1. interstitial fluorine at the commensurate interface between Al₃Sc(111) and the nitrogen-terminated TiN(111) surface, one solute atom per 0.87 nm², matched at 1:4 surface cells, rotated by 0°, TiN strained by -3.4% and -3.4%: r²SCAN (remark: not checked against measurements; an idealized interface, with no sites tried inside the TiN; the fracture surfaces are metastable; the conductor would break within itself first) fracture-surface segregation energy of an interstitial solute relative to bulk Al₃Sc, solute on the TiN side (negative if bound) -1.94 eV